| compound | space group | theory | remark | E_form [eV/atom] | experimental value |
|---|---|---|---|---|---|
| AuGaAl | F4̄3m | PBEsol | - | -0.35 | - |
| Y₂Sc₂BN₅ | I4/mmm | PET-MAD-S 1.6 (machine-learned potential) | - | -1.37 | - |
| GeSi₆C₇ | R3m | vdW-DF-cx | doubtful: it includes the strain energy of another functional's geometry | 0.63 | - |
| Pb₂SiGe₃ | P3m1 | r2SCAN | - | 0.28 | - |
| TaW | R3̄m | RPBE | doubtful: it includes the strain energy of another functional's geometry | 0.41 | - |
| Y2Sc3In2N7 | Imm2 | PW91 | doubtful: it includes the strain energy of another functional's geometry | -1.22 | - |
| Cu₃S₄ | Fd3̄m | LDA | doubtful: it includes the strain energy of another functional's geometry | -0.18 | - |
| VNiGe₂Si₂ | F222 | PET-OMat-S (machine-learned potential) | - | -0.01 | - |
| TaOS | Pmn21 | PBE | - | -1.66 | - |
| Ga₃NPAs | Cm | PBEsol | - | -0.30 | - |
| LaCu4Al8 | I4/mmm | rSCAN | doubtful: it includes the strain energy of another functional's geometry | -0.33 | - |
| NbVC | P4/nmm | r2SCAN | - | -0.58 | - |
| Ti₂SSe₃ | P3m1 | rev-vdW-DF2 | - | -1.26 | - |
| thenardite (Na2SO4) | Fddd | r2SCAN+D4 | - | -2.01 | formation enthalpy -1384.5 kJ/mol (298 K) |
| TaNbSe₅ | Cmcm | PBE | - | -0.30 | - |
| KLaZr2O6 | P4/mmm | vdW-DF | doubtful: it includes the strain energy of another functional's geometry | -3.43 | - |